First-principles data

At the PET-OMAD-S (machine-learned potential) level, CuPd<sub>2</sub>In (space group Fm-3m, #225) (at the lattice parameters of HfPd<sub>2</sub>In) shows a lowest q = 0 optical phonon frequency ν<sub>opt</sub> (minus sign if imaginary) of 72.29 1/cm. At the PBEsol level, Ca<sub>2</sub>PtAu (space group P4/mmm, #123) shows a lowest q = 0 optical phonon frequency ν<sub>opt</sub> (minus sign if imaginary) of 62.30 1/cm, a ρ<sub>ph</sub>(300 K) in the ab plane of 10.78 μΩ-cm, a phonon contribution to the c-axis resistivity at 300 K of 11.64 μΩ-cm, an electron-phonon interaction constant lambda of 0.288 and an electron mean free path at 300 K of 12.31 nm. At the rVV10 level, Hf<sub>2</sub>TiS<sub>4</sub>Se<sub>2</sub> (space group Cm, #8) shows a lowest q = 0 optical phonon frequency ν<sub>opt</sub> (minus sign if imaginary) of 53.30 1/cm. At the r2SCAN+D3(BJ) level, Cs<sub>2</sub>Na<sub>2</sub>HgSb<sub>2</sub> (space group R-3m, #166) shows a lowest q = 0 optical phonon frequency ν<sub>opt</sub> (minus sign if imaginary) of 21.34 1/cm. At the HSE12s level, TiPtAg (space group I4mm, #107) shows a lowest q = 0 optical phonon frequency ν<sub>opt</sub> (minus sign if imaginary) of 129.5 1/cm. According to PET-OMat-S (machine-learned potential), TlYTe<sub>2</sub> (space group R3m, #160) has a lowest q = 0 optical phonon frequency ν<sub>opt</sub> (minus sign if imaginary) of 40.10 1/cm. According to HSE12s, SrIrGe2 (space group R-3m) (+2.25% biaxial strain in the (0001) plane) has a lowest q = 0 optical phonon frequency ν<sub>opt</sub> (minus sign if imaginary) of 49.52 1/cm. At the LDA level, SnBi<sub>2</sub>Te<sub>4</sub> (space group R-3m, #166) shows a lowest q = 0 optical phonon frequency ν<sub>opt</sub> (minus sign if imaginary) of 33.09 1/cm. At the r²SCAN level, InGaS2 (space group P21/m) shows a lowest q = 0 optical phonon frequency ν<sub>opt</sub> (minus sign if imaginary) of 35.47 1/cm. According to BEEF-vdW, BaAg<sub>2</sub>Si<sub>2</sub> (space group I4/mmm, #139) has a lowest q = 0 optical phonon frequency ν<sub>opt</sub> (minus sign if imaginary) of 71.02 1/cm. According to PET-OMAD-S (machine-learned potential), Ti<sub>2</sub>VPd<sub>3</sub>Ge<sub>3</sub> (space group Amm2, #38) (remark: not the ground state) has a lowest q = 0 optical phonon frequency ν<sub>opt</sub> (minus sign if imaginary) of 90.93 1/cm. According to HSE06, HZnOF (space group Pnma, #62) (shear strain of +1.5% between the [100] and [010] directions) has a lowest q = 0 optical phonon frequency ν<sub>opt</sub> (minus sign if imaginary) of 67.33 1/cm. At the PBEsol level, TiCu2Al (space group Fm-3m) (-0.8% biaxial strain in the (001) plane) shows a lowest q = 0 optical phonon frequency ν<sub>opt</sub> (minus sign if imaginary) of 143.9 1/cm. According to PBEsol, TaRuP (space group F-43m, #216) has a lowest q = 0 optical phonon frequency ν<sub>opt</sub> (minus sign if imaginary) of 220.5 1/cm, an average electronic part of the relative permittivity of 19.02, a static refractive index n(0) averaged over directions of 4.361 and a n<sub>e</sub> − n<sub>o</sub> of 0.000. According to SevenNet-l3i5 (machine-learned potential), Rb2LiZrOF5 (space group I4mm) has a lowest q = 0 optical phonon frequency ν<sub>opt</sub> (minus sign if imaginary) of 60.17 1/cm. At the MACE-MPA-0 (machine-learned potential) level, TiMo<sub>5</sub>Ir<sub>2</sub> (space group P-4m2, #115) shows a lowest q = 0 optical phonon frequency ν<sub>opt</sub> (minus sign if imaginary) of 32.13 1/cm.